## zinc blende GaAs, Te dopant on an As site neighboring a Be dopant on a Ga site, defect charge 0, point group C3v
HSE06 at r2SCAN's lattice results
mean bond length d_Be–As from the defect Be to its 3 nearest As atoms (64-atom host supercell, 1×1×1 k-mesh): 2.258 Å